Calculated properties

ordered Ba0.25Sr0.5Ca0.25Se [Cmmm, orthorhombic] by PBEsol => mean high-frequency relative permittivity 5.589, mean long-wavelength refractive index 2.364
ZnBeSi2Sb4 [I-4, tetragonal] by HSE06 => formation energy from the elements 0.0 eV/atom